{"formula": "strontium gallate", "sg": "P2₁/c, monoclinic", "case": "N on the O site, site 4e at 0.45 0.14 0.47, in the growth that favours it most", "xc": "r²SCAN with HSE06 band edges", "E_form (EF at midgap) [eV]": 2.20}
{"formula": "ordered Mg₀.₂₅Hg₀.₇₅Te", "sg": "P4̄3m, cubic", "case": "Li on the Mg site, in the growth that favours it most", "xc": "r²SCAN+rVV10 with HSE06 band edges", "E_form (EF at midgap) [eV]": 0.35}
{"formula": "BiGa₂S₄", "sg": "P4/nnc, tetragonal", "case": "Br on the S site, in the growth that favours it most", "xc": "r²SCAN with HSE06 band edges", "remark": "further charges may be stable", "E_form (EF at midgap) [eV]": 0.60}
{"formula": "SbSe2", "sg": "C2/m", "case": "Sb vacancy, in the growth that favours it most", "xc": "r²SCAN+rVV10 with HSE06 band edges", "E_form (EF at midgap) [eV]": 0.71}
{"formula": "ordered Mg₀.₅Zn₀.₅Te₀.₅Se₀.₅", "sg": "R3m, rhombohedral", "case": "Mg vacancy, in the growth that favours it most", "xc": "r²SCAN+rVV10 with HSE06 band edges", "remark": "further charges may be stable", "E_form (EF at midgap) [eV]": 0.81}
{"formula": "NaSmSe₂", "sg": "R3̄m, rhombohedral", "case": "Br on the Se site, in the growth that favours it most", "xc": "r²SCAN+rVV10 with HSE06 band edges", "E_form (EF at midgap) [eV]": -0.37}
{"formula": "Y6SeO12", "sg": "R-3", "case": "Ca on Y's site, in equilibrium with the phases into which the crystal would decompose", "xc": "r²SCAN with HSE06 band edges", "E_form (EF at midgap) [eV]": 1.16}
{"formula": "beta-GaAlO₃", "case": "native O interstitial, in the growth that favours it most", "xc": "r²SCAN with HSE06 band edges", "E_form (EF at midgap) [eV]": 3.45}
{"formula": "barium zirconium borate", "sg": "R3̄, rhombohedral", "case": "B vacancy, in the growth that favours it most", "xc": "r²SCAN with HSE06 band edges", "E_form (EF at midgap) [eV]": 2.30}
{"formula": "CdInPS", "sg": "R3m, rhombohedral", "case": "S on the P site, in the growth that favours it most", "xc": "r²SCAN+rVV10 with HSE06 band edges", "E_form (EF at midgap) [eV]": -0.17}
{"formula": "3R-MoSe2", "sg": "R3m", "case": "Nb on Mo's site, in the growth that favours it most", "xc": "r²SCAN+rVV10 with HSE06 band edges", "E_form (EF at midgap) [eV]": -0.37}
{"formula": "K2MgH4", "sg": "I4/mmm", "case": "Mg vacancy, in equilibrium with the phases into which the crystal would decompose", "xc": "r²SCAN with HSE06 band edges", "E_form (EF at midgap) [eV]": 2.63}
{"formula": "orthorhombic strontium bismuth tantalate", "sg": "Cmc2₁, orthorhombic", "case": "Sn on the Bi site, in the growth that favours it most", "xc": "r²SCAN with HSE06 band edges", "E_form (EF at midgap) [eV]": 1.04}
{"formula": "antiperovskite Ca₃BiN", "case": "C on the Bi site, in the growth that favours it most", "xc": "r²SCAN with HSE06 band edges", "E_form (EF at midgap) [eV]": 3.22}
{"formula": "ordered PbZr₀.₈Ti₀.₂O₃", "sg": "Cm, monoclinic", "case": "N on the O site, site 2a at 0.4 0 0.42, in the growth that favours it most", "xc": "r²SCAN with HSE06 band edges", "E_form (EF at midgap) [eV]": 2.84}
{"formula": "CdAl₄Sb₄S", "sg": "R3m, rhombohedral", "case": "F on the S site, in the growth that favours it most", "xc": "r²SCAN+rVV10 with HSE06 band edges", "E_form (EF at midgap) [eV]": 1.83}
{"formula": "lead fluoride sulfate", "sg": "C2/c, monoclinic", "case": "F on the O site, site 8f at 0.09 0.36 0.29, in the growth that favours it most", "xc": "r²SCAN with HSE06 band edges", "E_form (EF at midgap) [eV]": 0.57}
{"formula": "NdMoO₄Br", "sg": "P1̄, triclinic", "case": "Mg on the Nd site, site 2i at 0.14 0.13 0.73, in the growth that favours it most", "xc": "r²SCAN with HSE06 band edges", "remark": "further charges may be stable", "E_form (EF at midgap) [eV]": 2.00}
{"formula": "K₂GeAs₂", "sg": "Ibam, orthorhombic", "case": "Sb on the Ge site, in the growth that favours it most", "xc": "r²SCAN+rVV10 with HSE06 band edges", "E_form (EF at midgap) [eV]": 1.05}
{"formula": "SrBe₂N₂", "sg": "I4/mcm, tetragonal", "case": "N vacancy, in the growth that favours it most", "xc": "r²SCAN with HSE06 band edges", "remark": "further charges may be stable", "E_form (EF at midgap) [eV]": 0.58}
{"formula": "copper germanium sulfide", "sg": "Imm2, orthorhombic", "case": "Al on the Ge site, in the growth that favours it most", "xc": "r²SCAN with HSE06 band edges", "E_form (EF at midgap) [eV]": 0.40}
{"formula": "Cd2ZnS3", "sg": "Imm2", "case": "Zn vacancy, in the growth that favours it most", "xc": "r²SCAN with HSE06 band edges", "remark": "further charges may be stable", "E_form (EF at midgap) [eV]": 2.03}
{"formula": "zinc oxide", "sg": "P6₃mc, hexagonal", "case": "O vacancy, site 2b at 1/3 2/3 0.29, in the growth that favours it most", "xc": "r²SCAN with HSE06 band edges", "remark": "further charges may be stable", "E_form (EF at midgap) [eV]": 0.27}
{"formula": "epsilon-silver vanadium oxide", "sg": "C2/m, monoclinic", "case": "vanadium vacancy, site 4i at 0.15 0 0.15, in equilibrium with the phases into which the crystal would decompose", "xc": "r²SCAN with HSE06 band edges", "E_form (EF at midgap) [eV]": 4.04}